r²SCAN+rVV10 predicts that C4H20MnN4Te2 (C2/c) has a mean Bader basin volume V_Bader of N of 13.1 Å³, a mean Bader basin volume V_Bader of H of 5.7 Å³, a mean Bader basin volume V_Bader of Mn of 12.1 Å³, a mean Bader basin volume V_Bader of C of 9.2 Å³ and a mean Bader basin volume V_Bader of Te of 43.6 Å³.
DFT (r2SCAN) predicts that CuPd4Te (Cmcm) has a mean Bader basin volume V_Bader of Pd of 15.7 Å³, a mean Bader basin volume V_Bader of Cu of 11.7 Å³ and a mean Bader basin volume V_Bader of Te of 18.8 Å³.
DFT (r2SCAN) gives Y3MgIr8 (R3m) a mean Bader basin volume V_Bader of Y of 13.9 Å³, a mean Bader basin volume V_Bader of Mg of 6.0 Å³ and a mean Bader basin volume V_Bader of Ir of 20.3 Å³.
DFT (r2SCAN) gives AgTiHf2C (P4/mmm) a mean Bader basin volume V_Bader of Hf of 15.0 Å³, a mean Bader basin volume V_Bader of Ti of 11.6 Å³, a mean Bader basin volume V_Bader of Ag of 28.0 Å³ and a mean Bader basin volume V_Bader of C of 14.2 Å³.
DFT (r2SCAN) predicts that GaZn2Sc3 (P4/mmm) has a mean Bader basin volume V_Bader of Sc of 12.3 Å³, a mean Bader basin volume V_Bader of Zn of 24.1 Å³ and a mean Bader basin volume V_Bader of Ga of 26.0 Å³.
r²SCAN+rVV10 gives Rb2Te2 (Pbam) a mean Bader basin volume V_Bader of Rb of 27.9 Å³ and a mean Bader basin volume V_Bader of Te of 49.3 Å³.
r²SCAN+rVV10 predicts that C14H14N4O3S (P21) has a mean Bader basin volume V_Bader of C of 8.9 Å³, a mean Bader basin volume V_Bader of H of 5.1 Å³, a mean Bader basin volume V_Bader of O of 17.3 Å³, a mean Bader basin volume V_Bader of N of 13.6 Å³ and a mean Bader basin volume V_Bader of S of 31.5 Å³.
DFT (r2SCAN) gives Au4PdY5 (P4/mmm) a mean Bader basin volume V_Bader of Y of 15.6 Å³, a mean Bader basin volume V_Bader of Pd of 28.1 Å³ and a mean Bader basin volume V_Bader of Au of 30.3 Å³.